Calculated properties

r2SCAN run on tetragonal ZrTa2PdZn2 in I4mm (remark: doubtful: the cell and its end members may not have kept one structure) finished: energy of mixing ΔE_mix (reference states: Zr3PdZn2 and Ta3PdZn2, both in space group P4/mmm) = 23.68 meV atom⁻¹
PBEsol+D3(BJ) run on cubic Cs2ZnPbCl6 in Fm-3m finished: theoretical E_gap = 2.50 eV
HSE06 run on trigonal CaLi2As2 in P-3m1, on the lattice of CaCu2As2 finished: theoretical E_gap = 0.00 eV
AM05 run on CaMgSe2 in R-3m finished: atomic volume = 23.1 Å³ per atom